DFT results

β-Ga2O3 (C2/m) with 8.33% W occupancy of the Ga sublattice (N_W = 3.2×10²¹ cm⁻³), r2SCAN cell dimensions of the dopant-free crystal, periodic neutral dopants on 6-coordinate sites with O ligands, local point group m, spin-orbit effects excluded by TASK on r2SCAN geometries (remark: not checked against measurements) -> projection of the CBM state onto W 4.5 %, conduction-band-edge spin splitting ΔEc (minority − majority) 0.095 eV
crystalline InGaZnO4 (R3m) at a substitutional W doping level of 1.4×10²¹/cm³ (Zn-site fraction 11.1%), crystalline, separate Ga and Zn layers, periodic dopants (q = 0, site sym. m), undoped r2SCAN cell, w/o SOC by HSE06 on r2SCAN geometries (remark: not checked against measurements) -> projection of the CBM state onto W 0.9 %, conduction-band-edge spin splitting ΔEc (minority − majority) 0.033 eV